- initially bare Ru(10-10), then modified (added O: 6.5 per nm²), recoil ejection of O from the surface, kick along the outward normal to the O atom, which has 3 O-Ru bonds to the surface and is outermost, 0.92 nm² cell at 0 K, one trajectory after a recoil of 6.101 eV: r²SCAN molecular dynamics change in potential energy ΔU at t = 6.56 fs 1.57 eV, change in potential energy ΔU at t = 14.88 fs 3.59 eV, change in potential energy ΔU at t = 25.95 fs 4.48 eV, change in potential energy ΔU at t = 39.97 fs 4.96 eV, change in potential energy ΔU at t = 62.83 fs 5.31 eV
- rearranged form of bare β-Si3N4(0001), one impact of a neutral 5 eV H atom, incident along the normal, aimed at a point 0.1 Å from the highest Si atom, on a line that passes 0.10 Å from Si 0.6 Å below the top and 1.66 Å from N at the top, slab at 0 K, depths below the host's highest atom, negative above it: r²SCAN molecular dynamics (remark: one trajectory, not a mean) change in potential energy ΔU at t = 12.2 fs -0.01 eV, change in potential energy ΔU at t = 14.3 fs 0.15 eV, change in potential energy ΔU at t = 56.2 fs 0.32 eV